{"compound": "ordered Zr₀.₅Ti₀.₅S₂", "space_group": "P2₁/m, #11", "system": "(010)-oriented surface, 7.5 Å slab", "method": "DFT (PBEsol)", "remark": "doubtful: it includes the strain energy of another functional's geometry", "surface energy γ [J m⁻²]": 0.79}